Simulation summary

[PBEsol] F segregated at the Σ9 (114)[1-10] symmetric tilt grain boundary in fcc Rh, solute coverage of one atom per 1.23 nm² (remark: the same calculation in r2SCAN missed its lab check): segregation energy from a substitutional site in bulk Rh (negative if bound) (most stable site) = -0.88 eV